Computed values

Within HSE06, Zn2Al3GaSe4S4 [P222, #16] (remark: doubtful: it includes the strain energy of another functional's geometry) is found to have an excess enthalpy over a mechanical mixture of P-42m ZnGa2Se2S2 and P-42m ZnAl2Se2S2 of -8.843 meV atom⁻¹.